DFT results

Calculations on bismuth oxyselenide (I4/mmm) ((110) biaxial strain, ε∥ = +1.6%, ε⊥ = 0) with DFT (PBEsol) yield a mean distance to the nearest neighbour of 2.522 Å, a shortest distance from Se to its first shell of neighbours of 3.289 Å and a longest distance from Se to its first shell of neighbours of 3.908 Å. With DFT (PBE), we obtain for ZrPbSc₂O₆ (Pmn2₁) (under uniaxial strain of +4.5% in the [100] direction, other dimensions fixed) a mean distance to the nearest neighbour of 2.142 Å, a shortest distance from O to its first shell of neighbours of 2.053 Å and a longest distance from O to its first shell of neighbours of 2.390 Å. With DFT (PBE), we obtain for Mg2Cd2Se3Te (P3m1) (+3.6% biaxial strain in the (0001) plane, other dimensions held) a mean distance to the nearest neighbour of 2.695 Å, a shortest distance from Te to its first shell of neighbours of 2.824 Å and a longest distance from Te to its first shell of neighbours of 2.910 Å. With rev-vdW-DF2, we obtain for Pt3SeS5 (P3m1) (+3% biaxial strain in the (0001) plane, other dimensions held) a mean distance to the nearest neighbour of 2.453 Å, a shortest distance from Pt to its first shell of neighbours of 2.441 Å and a longest distance from Pt to its first shell of neighbours of 2.515 Å. Calculations on Ag₆TeSe₅ (P3m1) (under uniaxial strain of +1.5% in the [0001] direction, other dimensions fixed) with DFT (PBEsol) yield a mean distance to the nearest neighbour of 2.543 Å, a shortest distance from Ag to its first shell of neighbours of 2.551 Å and a longest distance from Ag to its first shell of neighbours of 2.726 Å. Calculations on Ge₃Si₃N₈ (C2) (under uniaxial strain of +1% in the [100] direction, other dimensions fixed) with DFT (PBE) yield a mean distance to the nearest neighbour of 1.778 Å, a shortest distance from Ge to its first shell of neighbours of 1.851 Å and a longest distance from Ge to its first shell of neighbours of 1.886 Å. With DFT (PBEsol), we obtain for Al₄GaAs₅ (R3m) (at the lattice parameters of GaAl₄P₅) a mean distance to the nearest neighbour of 2.365 Å and a mean distance from the As site to its 4 nearest neighbours of 2.366 Å. Calculations on Ga₂NAs (Cm) (at the lattice parameters of Ga₂NP) with DFT (PBEsol) yield a mean distance to the nearest neighbour of 2.046 Å and a mean distance from the As site to its 4 nearest neighbours of 2.358 Å. With DFT (PBE), we obtain for W3GeSi5 (Imm2) (+1.6% biaxial strain in the (001) plane, other dimensions held) a mean distance to the nearest neighbour of 2.608 Å, a shortest distance from Ge to its first shell of neighbours of 2.642 Å and a longest distance from Ge to its first shell of neighbours of 2.726 Å. With DFT (PBEsol), we obtain for SnO2 (C2) (+2% biaxial strain in the (001) plane, other dimensions held) a mean distance to the nearest neighbour of 1.951 Å, a shortest distance from O to its first shell of neighbours of 1.940 Å and a longest distance from O to its first shell of neighbours of 1.970 Å. Calculations on Sn₂HfBa₃O₉ (Pmmm) (at the lattice parameters of Ba₃HfTi₂O₉) with DFT (PBE) yield a mean distance to the nearest neighbour of 2.208 Å and a mean distance from the Sn site to its 5 nearest neighbours of 2.042 Å. Calculations on a 2D sheet of Ga₃Au₃Se₄Te₂ with DFT (PBE) yield a mean distance to the nearest neighbour of 2.512 Å, a height between the outermost atoms of 6.190 Å, a lattice constant a of 3.966 Å, a lattice constant b of 20.98 Å and a mean distance from the Au site to its 4 nearest neighbours of 2.844 Å.